First-principles data

## Hf4P2N3 [R-3m]
r2SCAN results
density: 10.97 g/cm3
decomposition energy ΔEd (compound minus competing phases): 259 meV per atom
cohesive energy: 6.57 eV atom⁻¹
N(EF): 0.51 per eV per atom

## rhombohedral MgHgTe2 [R3m]
r2SCAN+rVV10 results
density: 5.85 g/cm3
decomposition energy ΔEd (compound minus competing phases): 11 meV per atom
cohesive energy: 2.48 eV atom⁻¹

## rhombohedral Mn3Fe3Si2 [R3m]
r2SCAN results
density: 6.77 g/cm3
decomposition energy ΔEd (compound minus competing phases): 73 meV per atom
cohesive energy: 4.32 eV atom⁻¹
N(EF): 0.50 per eV per atom

## tetragonal Hf2Sb [I4/mmm]
r2SCAN results
density: 12.12 g/cm3
decomposition energy ΔEd (compound minus competing phases): 39 meV per atom
cohesive energy: 5.58 eV atom⁻¹
N(EF): 0.63 per eV per atom

## La6XeO12 [R-3]
r2SCAN+rVV10 results
density: 6.17 g/cm3
decomposition energy ΔEd (compound minus competing phases): 209 meV per atom
cohesive energy: 5.95 eV atom⁻¹

## cubic ZrNi4Cd [F-43m]
r2SCAN results
density: 9.13 g/cm3
decomposition energy ΔEd (compound minus competing phases): -36 meV per atom
cohesive energy: 4.57 eV atom⁻¹
N(EF): 0.59 per eV per atom

## tetragonal LaNi2As2 [I4/mmm]
r2SCAN results
density: 7.78 g/cm3
cohesive energy: 4.69 eV atom⁻¹
N(EF): 0.50 per eV per atom

## monoclinic LiAc2AgO4 [P21]
r2SCAN results
density: 8.49 g/cm3
decomposition energy ΔEd (compound minus competing phases): 80 meV per atom
cohesive energy: 5.45 eV atom⁻¹

## monoclinic Ta2O5 [C2]
r2SCAN+rVV10 results
density: 9.61 g/cm3
decomposition energy ΔEd (compound minus competing phases): 401 meV per atom
cohesive energy: 7.15 eV atom⁻¹
experiment: Ta2O5 (phase not stated): cohesive energy 7.16 eV per atom (atomization enthalpy at 298 K, from measured heats, thermochemical cycle); Ta2O5 (α (tetragonal)): density 8.37 g/cm³ (296 K)

## Ti2TaSn2C2 [P-3m1]
r2SCAN results
density: 8.34 g/cm3
cohesive energy: 6.23 eV atom⁻¹
N(EF): 0.449 per eV per atom

## orthorhombic W4BeB4 [Amm2]
r2SCAN results
density: 14.45 g/cm3
decomposition energy ΔEd (compound minus competing phases): 19 meV per atom
cohesive energy: 7.07 eV atom⁻¹
N(EF): 0.35 per eV per atom

## AlB2-type YB2
r2SCAN results
density: 5.04 g/cm3
decomposition energy ΔEd (compound minus competing phases): -5 meV per atom
cohesive energy: 6.13 eV atom⁻¹
N(EF): 0.28 per eV per atom
experiment: density 5.07 g/cm³ (AlB2 type, X-ray density)

## rhombohedral NaTa(BO3)2 [R-3]
r2SCAN+rVV10 results
density: 4.99 g/cm3
decomposition energy ΔEd (compound minus competing phases): 29 meV per atom
cohesive energy: 6.68 eV atom⁻¹

## monoclinic K2CuSc5Ta2W6O32 [P2]
r2SCAN results
density: 6.55 g/cm3
decomposition energy ΔEd (compound minus competing phases): 24 meV per atom
cohesive energy: 6.57 eV atom⁻¹

## rhombohedral ScInTe2 [R-3m]
r2SCAN results
density: 5.59 g/cm3
cohesive energy: 3.74 eV atom⁻¹
N(EF): 0.103 per eV per atom

## tetragonal V2O5 [P4/n]
r2SCAN+U results
density: 3.41 g/cm3
decomposition energy ΔEd (compound minus competing phases): -61 meV per atom
experiment: V2O5 (Pmmn): density 3.36 g/cm³ (293 K)